Calculated properties

DD-r2SCANH run on CuAu-ordered GaAlAs2 (P-4m2), -1.5% biaxial strain in the (100) plane finished: calculated band gap = 1.76 eV
HSE run on BaPtO3 (Cmcm) finished: calculated band gap = 2.49 eV
GW (G0W0@HSE06) run on Sc2BrCl5 (P1) finished: calculated band gap = 6.64 eV
DD-PBE0+SOC run on monoclinic BaSe2Te (Cc) finished: calculated band gap = 2.11 eV
r2SCAN+D3(BJ)-ATM run on Ba2CaF6 (Immm) finished: calculated band gap = 7.32 eV
HSE run on orthorhombic Mn2PtB2 (Cmmm) finished: calculated band gap = 0.00 eV
HSE run on InSbSe4 (C2/m) finished: calculated band gap = 0.00 eV
r²SCAN run on tetragonal CsRbCa2Sb2 (P4mm) finished: calculated band gap = 2.01 eV